Simulation summary

At the GGA-PBEsol level, triclinic Ge1 N4 O2 Si2 Ti1 in P1, #1 shows a density of 3.254 g/cm³, a mean distance to the nearest neighbour of 1.704 Å, a lattice constant a of 5.058 Å, a lattice constant b of 5.474 Å, a lattice constant c of 5.495 Å and a mean distance from Ti to its 4 nearest neighbours of 1.879 Å.